SnF4 adsorbed on hydroxylated α-Al2O3(0001), with 15.3 bridging OH per nm², coverage 0.73 per nm², reacted: split into SnOHF3 (with OH from the surface, on O) and F (on Al), 1 Sn-F bond opened / rev-vdW-DF2//r2SCAN+rVV10 (remark: not checked against measurements; other products may be lower) / reactive adsorption energy from the gas (negative if exothermic) -2.23 eV
O2 adsorbed on amorphous SiO2 with 4.1 Si-CH3 per nm², coverage 0.69 per nm², reacted: CH3O2 (with CH3 from the surface, on Si) / ωB97M-V//r2SCAN+rVV10 (remark: not checked against measurements; one small patch, and a learned potential made the glass; other products may be lower) / reactive adsorption energy from the gas (negative if exothermic) -1.81 eV
Cl2 on mono-H-terminated Ge(100)-(2×1), both dimer atoms carrying one H each, coverage 0.78 per nm², reacted: split into 2 × Cl (on Ge), 1 Cl-Cl bond opened / ωB97M-V//r2SCAN+rVV10 (remark: not checked against measurements; other products may be lower) / reactive adsorption energy from the gas (negative if exothermic) -3.18 eV
GaEt3 adsorbed on Ir(111), with a quarter layer of O in fcc hollows (2×2), coverage 0.98 per nm², reacted: split into GaC2H5 (on Ir and O), C2H5 (on O) and C2H5 (on Ir), 2 Ga-C bonds opened / vdW-DF2 (remark: not checked against measurements; other products may be lower) / reactive adsorption energy from the gas (negative if exothermic) -2.64 eV
HF on an a-HfO2 surface with an OH density of 6.7 nm⁻², coverage 0.84 per nm², reacted: split into F (on Hf) and H (on O), 1 F-H bond opened / RPBE-D3//r2SCAN+rVV10 (remark: not checked against measurements; one small patch, and a learned potential made the glass; other products may be lower) / reactive adsorption energy from the gas (negative if exothermic) -1.22 eV
CF2 adsorbed on TiN(111), with a full layer of NH in the places of the next N, coverage 1.08 per nm², reacted: CHF2 (with H from the surface, on N) / vdW-DF2 (remark: not checked against measurements; an idealized termination; other products may be lower) / reactive adsorption energy from the gas (negative if exothermic) -2.85 eV
Rh(111) with adsorbed HI and no other surface species or termination layer, coverage 1.01 per nm², reacted: split into I (on Rh) and H (on Rh), 1 I-H bond opened / rev-vdW-DF2 (remark: the same calculation in r2SCAN+rVV10 missed its lab check; other products may be lower) / reactive adsorption energy from the gas (negative if exothermic) -2.78 eV
GeCl4 on clean Si(100)-p(2×2) with buckled dimers, coverage 0.85 per nm², reacted: split into GeCl2 (on Si) and 2 × Cl (on Si), 2 Ge-Cl bonds opened / HSE06-D3//r2SCAN+rVV10 (remark: the same calculation in r2SCAN+rVV10 missed its lab check; other products may be lower) / reactive adsorption energy from the gas (negative if exothermic) -5.16 eV
H2 adsorbed on bare Ru(0001), coverage 0.99 per nm², reacted: split into 2 × H (on Ru), 1 H-H bond opened / vdW-DF2 (remark: the same calculation in r2SCAN+rVV10 missed its lab check; other products may be lower) / reactive adsorption energy from the gas (negative if exothermic) -0.63 eV
ZnEt2 adsorbed on bare NiSi(010), in the setting Pnma, whose b is the shortest axis, coverage 0.44 per nm², reacted: split into ZnC2H5 (on Ni and Si) and C2H5 (on Si), 1 Zn-C bond opened / r2SCAN+rVV10 (remark: not checked against measurements; the thin slab distorts; the surface is metastable, as it has a lower form; other products may be lower) / reactive adsorption energy from the gas (negative if exothermic) -2.96 eV
AsH3 adsorbed on bare cubic TaN(100), distorted, coverage 0.65 per nm², reacted: split into AsH2 (on Ta) and H (on Ta), 1 As-H bond opened / RPBE (remark: the same calculation in r2SCAN+rVV10 missed its lab check; the thin slab distorts; the surface is metastable, as it has a lower form; other products may be lower) / reactive adsorption energy from the gas (negative if exothermic) -1.35 eV
SiMe3(OEt) adsorbed on Mo(110), with half a layer of O in threefold hollows (2×1), coverage 0.89 per nm², reacted: split into SiC3H9 (on O) and C2H5O (on Mo), 1 Si-O bond opened / vdW-DF2 (remark: not checked against measurements; other products may be lower) / reactive adsorption energy from the gas (negative if exothermic) -1.51 eV